ikaite (CaCO<sub>3</sub>·6H<sub>2</sub>O) by diffusion Monte Carlo on cohesion (with LDA's fixed nodes, against r2SCAN+rVV10) → DMC correction to the cohesive energy -0.08 eV/atom
Ba<sub>3</sub>Tl<sub>2</sub>Se<sub>4</sub> [P-3m1, No. 164] by r2SCAN+rVV10 → computed direct band gap 2.30 eV